First-principles data

* (01-18)-oriented PdTi2AsTe2 surface [R-3m, No. 166]: r2SCAN meta-GGA workfunction 4.60 eV
* (110)-oriented TiTaOs2 surface [Fm-3m, No. 225]: r2SCAN meta-GGA workfunction 4.69 eV
* (10-13)-oriented Hf2Hg surface [P6_3/mmc, No. 194]: r2SCAN meta-GGA workfunction 3.96 eV
* Fe5Co6Si [Immm], (123) surface: r2SCAN meta-GGA workfunction 4.87 eV
* (130)-oriented HfZr2Si surface [P4_2/n, No. 86]: r2SCAN meta-GGA workfunction 3.59 eV
* (110)-oriented MgPtTe surface [F-43m, No. 216]: r2SCAN meta-GGA workfunction 3.98 eV
* (011)-oriented Pd4AgHg3 surface [Cmmm, No. 65]: r2SCAN meta-GGA workfunction 4.51 eV
* (201)-oriented V3Ni6Al surface [P2_1/m, No. 11]: r2SCAN meta-GGA workfunction 4.32 eV